Calculations on strained Al12Ga36N48:Ge with ε = +1% with HSE (32% exact exchange) yield a formation energy ΔEf from strain-free parent binaries of 2 meV per cation.
Calculations on Cd(H2PO2)2 [C2/c, monoclinic] with r2SCAN+U, scaled to measurement yield a Mn²⁺ luminescence energy from r2SCAN+U of 2.08 eV.
Calculations on the Pd3Au/Pd(111) slab strained by −1% and held at 50 °C with VASP (RPBE) yield a d-band center of -1.56 eV, an E_exch with layer 2 (minimum) of 0.39 eV, an adsorption energy of CO of -1.55 eV and a CO surface coverage of 0.50 ML.
Calculations on o-ScRuSi with r2SCAN yield a magnetic moment of 0.00 μ_B/atom.
Calculations on BaSiH2 [Pnma, orthorhombic] with r2SCAN+rVV10 yield a ΔEf of -0.47 eV/atom.
Calculations on the (111) surface of Sc3PbO [Pm-3m] with r2SCAN yield a surface energy σ of 0.83 J/m^2.
Calculations on intermetallic BaMgPd [P4/nmm, tetragonal] with r2SCAN yield an average volume per atom of 28.6 Å^3/atom.
Calculations on LiSiBO4 [I-4, tetragonal] with GW (G0W0@r2SCAN) yield a theoretical VBM–CBM gap of 10.29 eV.
With r2SCAN, we obtain for intermetallic ZrPt6Sn [Fm-3m, cubic] a magnetic moment of 0.00 μ_B/atom.
Calculations on the Ca–P pair defect (host: Al2Ga17In17N36, thickness: 8 nm) with drift-diffusion with HSE06 capture coefficients and radiative matrix elements, and fixed Auger coefficients yield an internal quantum efficiency (IQE) at a current density of 1000 A/cm² of 32.7 %.
With drift-diffusion with capture rates from HSE06-corrected PBE levels and PBE couplings, we obtain for the O impurity in 3-µm-thick silicon with a doping concentration of 4 × 10¹⁴ cm⁻³ a dark current density (log10) of -18.5 A/cm².
With r2SCAN with independent particles and HSE06's gap, at 589 nm, we obtain for magnesium aluminum sulfide (MgAl2S4) [I-4, tetragonal] (gap: HSE06, wavelength: 589, thickness: 500) an index of refraction at λ = 589 nm (if hν is below the direct bandgap) of 2.13 and a double refraction at 589 nm (if that is longer than the direct-gap wavelength) of 0.009.
Calculations on KZrSe2F [P21/m, monoclinic] with r2SCAN+rVV10 yield a magnetic moment of 0.00 μ_B/atom.
Calculations on beryllium nickel fluoride (BeNiF6) [P-1, triclinic] with r2SCAN+rVV10 yield a magnetic moment of 0.00 μ_B/atom.
Calculations on BaC6 [P63/mmc] with r2SCAN+rVV10 yield an average volume per atom of 12.1 Å^3/atom.
Calculations on HfO2: polar orthorhombic HfO2 with 1 O, 1 Si, 1 Y and 1 H added, and 2 Hf removed, in charge state −2, structure 337a22 with our DFT code (PBEsol) yield an energy referenced to the starting point of -0.21 eV.
With r2SCAN+rVV10, we obtain for NiTiNbSe6 [R3m] a ΔEf of -0.86 eV/atom.
With a learned potential, harmonic, on a structure that the potential relaxed and DFT didn't, we obtain for RbKZrO3 [C2/m] a minimum optical mode frequency at Γ from a machine-learning force field (MLFF, imaginary modes negative) of 54 cm⁻¹, a MLIP highest zone-center phonon frequency without the non-analytical correction of 603 cm⁻¹, a lowest phonon frequency at cell-doubling wavevectors from a machine-learning potential (negative if imaginary) of 41 cm⁻¹, a most negative phonon frequency (MLIP, 0 if no imaginary modes) of 0 cm⁻¹, a MLIP maximum phonon frequency of 612 cm⁻¹ and a ⟨ωph⟩ (ML potential) of 275 cm⁻¹.
With our DFT code (r2SCAN), we obtain for aluminum-doped 4H-SiC with a doping concentration of 10^20.65 cm⁻³, grown at 2200 °C, an anion share of 1 and a hydrogen pressure of 10^0 bar (remark: hydrogen from H2 or its compound with the anion, whichever gives it the lower chemical potential) a log₁₀ of the free-hole density nh in cm⁻³ of 20.65, a decimal logarithm of the solubility in atoms per cubic centimetre of 20.65 and a μ − μ_sat of -0.00198 eV.
With PBE, we obtain for the (10-10) surface plane of intermetallic BaAu [P63/mmc, hexagonal] (remark: perhaps lowered by a distortion) a surface energy σ of 0.42 J/m^2.
With PBE, we obtain for Cu with 0.11% Zr, 120 nm grains and Σ5(310) boundaries an activation energy for self-diffusion in the solute-decorated grain boundary of 1.36 eV and a segregation energy (E_segr) of -1.80 eV.
Calculations on the (11-20) surface plane of lithium platinum boride (LiPt3B) [P-62m, hexagonal] with r2SCAN yield a surface energy σ of 1.21 J/m^2.
Calculations on the (100) surface plane of BaGa2SiTe6 [I422, tetragonal] with r2SCAN+rVV10 yield a surface energy σ of 0.28 J/m^2.
With PBE, we obtain for the (001) surface plane of intermetallic Ti2Os [I4/mmm, tetragonal] a surface energy σ of 1.90 J/m^2.